Computed values

| formula | space group | method | work function φ [eV] |
|---|---|---|---|
| Zr3ZnO(130) surface | Cmcm | r²SCAN | 3.7 |
| CoCuAl2(110) surface | Fm-3m | r²SCAN | 4.8 |
| YAl2Si2(01-11) surface | P-3m1 | r²SCAN | 3.5 |
| ScMg2Rh2(001) surface | I4/mmm | r²SCAN | 3.1 |